Simulation summary

Compound  Method  Remark  Binding energy of the free neutral atom to the sheet (positive if bound) [eV]
free-standing 2H-MoS<sub>2</sub> monolayer with an adsorbed Ta atom  rev-vdW-DF2  the same atoms are lower as another defect; not checked against measurements  3.44